We ran r2SCAN+rVV10 on a Hf0.5Zr0.5O2(001) thin-film capacitor (polar Pca21 phase, SrO-terminated SrVO3(001) electrodes, short-circuited) (8 cation planes thick, ordered alloy, cubic perovskite SrVO3 strained to fit the film, abrupt single-domain model, polarization counted from cubic fluorite, at the interface that the polarization points away from) (remark: not checked against measurements; the electrode is strained by up to 6.8%) and found that its areal density of contacts between hafnium in the film and strontium in the electrode is 15.1 per nm², its d_min(Hf_film–Sr_electrode) is 3.72 Å and its avg. contact length, film Hf to electrode Sr is 3.99 Å.